Simulation summary

| Crystal | Space group | System | Method | Remark | Effective mass of electrons [mₑ] | experimental value |
|---|---|---|---|---|---|---|
| C7H3F2As | P21/m, No. 11 | at 4 GPa | HSE12s | - | 1.79 | - |
| tetragonal CaTiO3 | I4/mcm | - | r2SCAN | doubtful | 0.87 | - |
| K2LiCrH6 | P-3m1, No. 164 | - | MS2 | - | 1.29 | - |
| Ba3ZrTi2O9 | Pmm2, No. 25 | +2% biaxial strain in the (010) plane | PBEsol | - | 0.76 | - |
| keatite (SiO2) | - | +3.6% shear strain between [001] and [110] | r2SCAN | - | 0.53 | SiO2 (amorphous): electron mass = 0.5 m_e (film, tunnelling effective mass, thermally grown thin oxide, Fowler-Nordheim tunnelling) |
| CIN | Pmmn, No. 59 | - | r²SCAN+D3(BJ) | doubtful: it relaxed to a cell whose proportions differ from the given one's by over 8% | 1.12 | - |
| 8H-SiC | - | -2.4% biaxial strain in the (11-20) plane, other dimensions held | WC | - | 0.37 | unstrained SiC (alpha, wurtzite, P63mc): electron mass = 0.6 m_e (300 K) |
| CTl4Cl6O | R3m, No. 160 | - | r²SCAN+rVV10 | doubtful | 1.01 | - |